| crystal | system | method | remark | result |
|---|---|---|---|---|
| Si(100)-(2×1), with one H on each dimer atom | etch step (*Si)2(*SiH)SiH + HF(g) → (*Si)(*SiH)SiHF + *SiH (HF breaking the Si-Si back bond), 1.18 nm² cell | transition-state theory on ωB97M-V//r²SCAN+rVV10 | r2SCAN+rVV10 missed its lab check on barriers | log10 r (r in s⁻¹ per free site) from the gas phase at 1 Torr, 25 °C -23.0; log10 r (r in s⁻¹ per free site) from the gas phase at 1 Torr, 250 °C -11.7; log10 r (r in s⁻¹ per free site) from the gas phase at 1 Torr, 600 °C -5.5; log10 of the unimolecular rate constant in s⁻¹ at 25 °C, adsorbed state to transition state -17.0; log10 of the unimolecular rate constant in s⁻¹ at 250 °C, adsorbed state to transition state -4.5 |
| Si(001)-(2×1):Cl | reaction AsH3(g) + Cl* → AsH2* + HCl(g) (exchange with a surface group; the two bonds swap partners) at a surface Ge atom next to Si, 2.36 nm² supercell | transition-state theory on r²SCAN+rVV10 | not checked against measurements | log10 of the barrier-crossing rate in s⁻¹ per vacant site from the gas phase at 400 °C and 1 Torr -2.8; log10 of the barrier-crossing rate in s⁻¹ per vacant site from the gas phase at 600 °C and 1 Torr -1.5; log10 of the barrier-crossing rate in s⁻¹ per vacant site from the gas phase at 800 °C and 1 Torr -0.6; log10 of the barrier-crossing rate in s⁻¹ per vacant site from the gas phase at 1000 °C and 1 Torr 0.0 |
| β-Si3N4(0001) with 6.0 NH2 and 6.0 NH per nm² | reaction N-H* + ZnEt2 → N-ZnEt* + C2H6 (first ligand exchange), 1.50 nm² cell | transition-state theory on ωB97M-V//r²SCAN+rVV10 | r2SCAN+rVV10 missed its lab check on barriers | log10 r (r in s⁻¹ per free site), from the gas phase at 1 Torr and 100 °C -8.4; log10 r (r in s⁻¹ per free site), from the gas phase at 1 Torr and 200 °C -6.6; log10 r (r in s⁻¹ per free site), from the gas phase at 1 Torr and 300 °C -5.3; log10 r (r in s⁻¹ per free site), from the gas phase at 1 Torr and 400 °C -4.4; log10 of the rate coefficient in s⁻¹ for crossing the barrier out of the adsorbed state at 100 °C -5.6; log10 of the rate coefficient in s⁻¹ for crossing the barrier out of the adsorbed state at 200 °C -1.7 |
| amorphous SiO2 with a surface OH concentration of 4.1 × 10¹⁴ cm⁻² | etch step (*O)2SiF2 + HF(g) → (*O)SiF3 + *OH (HF breaking the Si-O back bond, with a neighbouring group of the surface as the proton's relay), Si site, starting bonds (Å): F 1.58, F 1.58, O 1.59, O 1.61, cell 1.45 nm² | transition-state theory on ωB97M-V//r²SCAN+rVV10 with a CCSD(T) cluster correction | r2SCAN+rVV10 missed its lab check on barriers; one patch of a glass that a learned potential made; one site of one small amorphous model; the surface is metastable, as it has a lower form | log10 r (r in s⁻¹ per free site) from the gas phase at 1 Torr, 25 °C -32.4; log10 r (r in s⁻¹ per free site) from the gas phase at 1 Torr, 250 °C -17.5; log10 r (r in s⁻¹ per free site) from the gas phase at 1 Torr, 600 °C -9.6; log10 of the unimolecular rate constant in s⁻¹ at 25 °C, adsorbed state to transition state -30.6; log10 of the unimolecular rate constant in s⁻¹ at 250 °C, adsorbed state to transition state -12.2; log10 of the unimolecular rate constant in s⁻¹ at 600 °C, adsorbed state to transition state -2.4 |
| Ge(100)-(2×1), with one H on each dimer atom | etch step (*Ge)2(*GeH)GeH + HCl(g) → (*Ge)2GeHCl + *GeH2 (HCl breaking the Ge-Ge dimer bond), 1.28 nm² cell | transition-state theory on RPBE//r²SCAN+rVV10 | r2SCAN+rVV10 missed its lab check on barriers; a lower path may exist | log₁₀ of the barrier-crossing rate (s⁻¹ per free site) from the gas phase at 25 °C and 1 Torr -23.1; log₁₀ of the barrier-crossing rate (s⁻¹ per free site) from the gas phase at 250 °C and 1 Torr -11.8; log₁₀ of the barrier-crossing rate (s⁻¹ per free site) from the gas phase at 600 °C and 1 Torr -5.6 |